ωB97M-V//ωB97X-D3(BJ) run on gas-phase dissociative ionization e⁻ + Zn(iPr) → Zn⁺ + iPr + 2 e⁻ (remark: not checked against measurements) finished: thermochemical threshold energy at 0 K = 9.69 eV
r2SCAN-D4//ωB97X-D3(BJ) run on the gas-phase dissociative electron attachment e⁻ + HCO → CH⁻ + O (remark: not checked against measurements) finished: thermochemical threshold energy at 0 K = 6.99 eV
PBE0-D3(BJ)//ωB97X-D3(BJ) run on the gas-phase dissociative electron attachment e⁻ + SF2Cl → SFCl + F⁻ (remark: not checked against measurements) finished: thermochemical threshold energy at 0 K = -0.97 eV
CCSD(T)//ωB97X-D3(BJ) run on ReOBr + O⁻ channel of DEA to gaseous ReO₂Br (remark: not checked against measurements; some of this molecule's thresholds have a large triples correction) finished: thermochemical threshold energy at 0 K = 5.47 eV
ωB97M-V//ωB97X-D3(BJ) run on gas-phase dissociative electron attachment e⁻ + MeC≡CMe → CH3CC⁻ + CH3, parent molecule: 2-butyne (remark: not checked against measurements) finished: thermochemical threshold energy at 0 K = 2.64 eV
B2GP-PLYP-D3(BJ)//ωB97X-D3(BJ) run on process e⁻ + Sn(OH)₄ → Sn(OH)₃ + OH⁻ (dissociative attachment, gas phase) (remark: not checked against measurements) finished: thermochemical threshold energy at 0 K = 2.00 eV
ωB97M-V//ωB97X-D3(BJ) run on the gas-phase ion-pair formation e⁻ + InBr2 → InBr⁺ + Br⁻ + e⁻ (remark: not checked against measurements) finished: thermochemical threshold energy at 0 K = 7.37 eV
ωB97M-V//ωB97X-D3(BJ) run on gas-phase dissociative ionization e⁻ + Ni(CO)3(thf) → Ni(CO)2(thf) + CO⁺ + 2 e⁻, thf: tetrahydrofuran (remark: not checked against measurements) finished: thermochemical threshold energy at 0 K = 15.14 eV
B2GP-PLYP-D3(BJ)//ωB97X-D3(BJ) run on gas-phase dissociative electron attachment e⁻ + Ge(iPr)Cl3 → Ge(iPr)Cl2⁻ + Cl (remark: not checked against measurements) finished: thermochemical threshold energy at 0 K = 1.19 eV
PBE0-D3(BJ)//ωB97X-D3(BJ) run on gas-phase ion-pair formation e⁻ + RuCp → Ru⁺ + Cp⁻ + e⁻ (remark: not checked against measurements; an atom's spin-orbit lowering may be too small) finished: thermochemical threshold energy at 0 K = 8.66 eV
r2SCAN-D4//ωB97X-D3(BJ) run on gas-phase dissociative electron attachment e⁻ + SiCl3(Me-amd) → SiCl2(Me-amd)⁻ (rearranged) + Cl, Me-amd: N,N'-dimethylacetamidinato (remark: not checked against measurements) finished: thermochemical threshold energy at 0 K = 2.56 eV
PBE0-D3(BJ)//ωB97X-D3(BJ) run on gas-phase dissociative electron attachment e⁻ + MoCp(NH2)2 → MoCp(NH2)⁻ + NH2 (remark: not checked against measurements; a ground state's spin is unsure) finished: thermochemical threshold energy at 0 K = 2.87 eV
ωB97M-V//ωB97X-D3(BJ) run on gas-phase dissociative electron attachment e⁻ + MoF5(NHMe) → MoF4(NHMe)⁻ + F (remark: not checked against measurements) finished: thermochemical threshold energy at 0 K = 0.61 eV
ωB97M-V//ωB97X-D3(BJ) run on the gas-phase dissociative ionization e⁻ + NiH(dmap) → NiH + dmap⁺ (rearranged) + 2 e⁻, dmap: 1-dimethylamino-2-propoxo (remark: not checked against measurements) finished: thermochemical threshold energy at 0 K = 8.38 eV
CCSD(T)//ωB97X-D3(BJ) run on gas-phase dissociative ionization e⁻ + TiCpBr → TiCp + Br⁺ + 2 e⁻ (remark: not checked against measurements; a ground state's spin is unsure) finished: thermochemical threshold energy at 0 K = 16.56 eV
PBE0-D3(BJ)//ωB97X-D3(BJ) run on gas-phase dissociative electron attachment e⁻ + SnMe2 → SnMe⁻ + CH3 (remark: not checked against measurements) finished: thermochemical threshold energy at 0 K = 1.36 eV
B2GP-PLYP-D3(BJ)//ωB97X-D3(BJ) run on gas-phase electron-impact dissociative ionization MoCl₃ + e⁻ → Cl⁺ + MoCl₂ + 2e⁻ (remark: not checked against measurements) finished: thermochemical threshold energy at 0 K = 16.88 eV
CCSD(T)//ωB97X-D3(BJ) run on gas-phase dissociative electron attachment e⁻ + SbMe2(SMe) → SbMe(SMe)⁻ + CH3 (remark: not checked against measurements) finished: thermochemical threshold energy at 0 K = 1.05 eV
CCSD(T)//ωB97X-D3(BJ) run on GeOF + F⁻ channel of DEA to gaseous GeOF₂ (remark: not checked against measurements) finished: thermochemical threshold energy at 0 K = 1.32 eV
ωB97M-V//ωB97X-D3(BJ) run on InCl₃⁺ + InCl₃⁻ ion-pair channel in electron collisions with gas-phase [InCl₃]2 (remark: not checked against measurements) finished: thermochemical threshold energy at 0 K = 9.89 eV
B2GP-PLYP-D3(BJ)//ωB97X-D3(BJ) run on gas-phase dissociative electron attachment e⁻ + TeMe(SiH3) → Te(SiH3)⁻ + CH3 (remark: not checked against measurements) finished: thermochemical threshold energy at 0 K = -0.16 eV
r2SCAN-D4//ωB97X-D3(BJ) run on the gas-phase dissociative electron attachment e⁻ + TeCl(SH) → TeCl + SH⁻ (remark: not checked against measurements) finished: thermochemical threshold energy at 0 K = 0.02 eV
r2SCAN-D4//ωB97X-D3(BJ) run on gas-phase ion-pair formation e⁻ + TiCp(OMe) → TiCp⁺ + OCH3⁻ + e⁻ (remark: not checked against measurements) finished: thermochemical threshold energy at 0 K = 9.06 eV
B2GP-PLYP-D3(BJ)//ωB97X-D3(BJ) run on gas-phase ion-pair formation e⁻ + Mo(NtBu)(NH2)2 → Mo(NtBu)(NH2)⁺ + NH2⁻ + e⁻ (remark: not checked against measurements; a ground state's spin is unsure; spin-contaminated) finished: thermochemical threshold energy at 0 K = 9.56 eV